{"formula": "aqueous reaction Si(CH3)3(OSi(OH)3) + H2SO4 → Si(CH3)3(OS(O)2(OH)) + Si(OH)4", "case": "1 M undissociated species in pure water, implicit solvent only", "xc": "LC-ωPBE-D3(BJ)/SMD//B3LYP-D4", "remark": "checked against only a few measurements", "ΔG of reaction (25 °C) [kJ mol⁻¹]": -6.7}
{"formula": "aqueous reaction H3PO4 + Si(OH)3(OSiF(OSi(OH)3)2) → SiF(OSi(OH)3)2(OP(O)(OH)2) + Si(OH)4", "case": "1 M undissociated species in pure water, implicit solvent only", "xc": "PBE0-D3(BJ)/SMD//B3LYP-D4", "remark": "checked against only a few measurements", "ΔG of reaction (25 °C) [kJ mol⁻¹]": 1.5}
{"formula": "aqueous reaction [BF4]⁻ + H2O → HF + [BF3(OH)]⁻", "case": "1 M undissociated species in pure water, implicit solvent only", "xc": "ωB97M-V/C-PCM//B3LYP-D4", "remark": "ωB97M-V favors borates' fluorination far too much, to judge by measurements", "ΔG of reaction (25 °C) [kJ mol⁻¹]": 50.6}
{"formula": "the aqueous reaction HCl + Y(OH)2(OYCl2(H2O))(H2O) → YCl3(H2O) + Y(OH)3(H2O)", "case": "undissociated molecules at 1 mol/L in pure water, no explicit solvent", "xc": "ωB97M-V/SMD//B3LYP-D4", "remark": "checked against only a few measurements", "ΔG of reaction (25 °C) [kJ mol⁻¹]": -21.3, "reaction energy (electronic, no ZPE or thermal corrections) [kJ mol⁻¹]": -6.8}